Compound & Symmetry & System & Theory & Remark & Ionization potential (IP) [eV] \\
\hline
LaCN2F & Cmcm & (100) face, 7.7 Å thick film & DFT-LDA & - & 5.43 \\
AcLaS4 & - & (010)-oriented film, around 8 Å in thickness, indices relative to the ordered structure's axes, outermost Ac exchanged for Sc & GGA-PBEsol & - & 4.73 \\
Cs2ThI6 & P-3m1 & (10-10) face, 7.2 Å thick film & GGA-PBEsol & - & 5.56 \\
BiSb3Te6 & - & (010) film, about 8 Å thick (on the ordered crystal's own axes), with S for the outermost Te & HSE & - & 5.25 \\
SrWGaO5 & C2/c & (010) face, 9.1 Å thick film & r²SCAN & - & 5.78 \\
SbTeCl & P3m1 & two-dimensional crystal, 1 monolayer & LDA+SOC & doubtful & 6.80 \\
SnS & - & two-dimensional crystal & GGA-PBEsol & - & 4.47 \\
Li2Nb2Se3S & P3m1 & (11-20) face, 6.9 Å thick film & GGA-PBEsol & - & 4.07 \\
SrS3 & - & (100)-oriented film, ≈13 Å thick, S → O substitution at the outermost S sites & sX-LDA & doubtful: the cells may differ in a second way, such as a distortion that only some of them made, so their differences needn't come from the stated change & 5.31 \\
K2HgTe2 & C2/m & (010) face, 14.1 Å thick film & PBEsol+D3(BJ) & - & 4.73 \\
YTaN2O & Pmc2_1 & (110) face, 9.0 Å thick film & HSE & - & 5.02 \\
LaAuSn & P63mc & (11-20) surface, 4.8 Å film & GGA-PBEsol & - & 3.68 \\
As2O3 & - & two-dimensional crystal & r2SCAN+rVV10 & - & 6.32 \\
CaTaNO2 & I4/mcm & (100) face, 10.9 Å thick film & HSEsol & - & 5.78 \\
LiYbO2 & - & (001)-oriented film, around 7 Å in thickness & rMS-RPBEl & 4f levels left out & 4.72 \\
MgHg2Zn2Se5 & I-4m2 & (100) face, 4.2 Å thick film & r²SCAN & - & 5.79 \\
Cs3K2AuAs2 & - & (11-20)-oriented film, around 9 Å in thickness, indices relative to the ordered structure's axes, outermost Au exchanged for Ag & GGA-PBEsol & - & 2.44 \\
Ba3ZnN2O & P4/mmm & (110) face, 14.4 Å thick film & HISS & - & 3.03 \\
antifluorite Mg2C & - & (110) face, 11.5 Å thick film & SCAN & - & 4.10 \\
RbAgInCl6 & C2 & (100) face, 13.8 Å thick film & r²SCAN & - & 6.53 \\
Sc2CF2 & R-3m & two-dimensional crystal, 1 monolayer & r2SCAN+D3(BJ) & - & 5.06 \\
SnGeS3 & P2_1/c & two-dimensional crystal, 1 monolayer & r²SCAN & - & 5.84 \\
Sr2Bi2O2S3 & C2/m & (010) surface, 4.0 Å film & GGA-PBEsol & - & 5.37 \\
BeGeN2 & - & (110)-oriented film, around 7 Å in thickness, indices relative to the ordered structure's axes, outermost Be exchanged for Cd & GGA-PBEsol & - & 4.23 \\